Crystal, Symmetry, Theory, Remark, E_f [eV atom⁻¹]
MgIn2ZnF6, Fm-3m, optB86b-vdW, doubtful: it includes the strain energy of another functional's geometry, -2.5
Co10TiAl, Imm2, GGA-PBEsol, -, -0.1
Zr2ZnN, R-3m, r²SCAN, -, -1.1
TaRuCoMg, F-43m, GGA-PBEsol, -, -0.2
WNb2C2Si, P63/mmc, r²SCAN, -, -0.3
ordered Mg0.5Hg0.5S, Cm, GGA-PBEsol, -, -0.8
ordered Sn0.5Ge0.5O, Pc, BEEF-vdW, -, -1.3
Cd2MgS3, P63mc, vdW-DF-cx, doubtful: it includes the strain energy of another functional's geometry, -1.0